Compound	Symmetry	Case	Theory	Remark	Result
Ba3ZrTi2O9	Pmm2	+2.25% shear strain between [010] and [100]	PBE	doubtful: the cell may not be fully relaxed	⟨dNN⟩ 2.129 Å; shortest center-to-vertex distance in the Ti coordination polyhedron 1.811 Å; longest Ti–X distance (X = first-shell neighbor) 2.062 Å
Pt2S3Se	-	sheet	PBEsol	-	⟨dNN⟩ 2.391 Å; height difference Δz between the highest and lowest atoms 2.593 Å; lattice constant a 3.570 Å; b-axis lattice constant 6.185 Å; ⟨d⟩ from the Pt site to its 6 NNs 2.406 Å
ordered Sn0.25Ge0.75Se	-	isolated sheet, -1.6% equibiaxial in-plane strain	PBE	-	⟨dNN⟩ 2.584 Å; height difference Δz between the highest and lowest atoms 2.817 Å; shortest center-to-vertex distance in the Se coordination polyhedron 2.534 Å; longest Se–X distance (X = first-shell neighbor) 3.012 Å
orthorhombic Ti3Ni3Ga2B	Amm2	under biaxial strain of +2% in the (001) plane, other dimensions fixed	PBEsol	-	⟨dNN⟩ 2.341 Å; shortest center-to-vertex distance in the Ga coordination polyhedron 2.465 Å; longest Ga–X distance (X = first-shell neighbor) 3.043 Å
Ga4Sb3Bi	Pmm2	on the lattice of In4Sb3Bi	PBEsol	-	⟨dNN⟩ 2.830 Å; ⟨d⟩ from the Ga site to its 4 NNs 2.846 Å
hexagonal WVSe4	P-6m2	with the lattice vectors of WMoSe4	rev-vdW-DF2	-	⟨dNN⟩ 2.519 Å; ⟨d⟩ from the V site to its 6 NNs 2.491 Å
trigonal GaNbTe2	P-3m1	with the lattice vectors of ScNbTe2	PBE	-	⟨dNN⟩ 2.834 Å; ⟨d⟩ from the Ga site to its 6 NNs 2.962 Å
cubic MoPtSi	F-43m	with the lattice vectors of MoNiSi	PBE	-	⟨dNN⟩ 2.426 Å; ⟨d⟩ from the Pt site to its 8 NNs 2.426 Å